Calculated properties

Sc2Ni4Cu2Ga5 (Pm-3) / DFT-r2SCAN / density: 7.47 g/cm³ / energy above competing phases: 14 meV/atom / cohesive energy: 4.24 eV/atom / states at Fermi level: 0.54 per eV per atom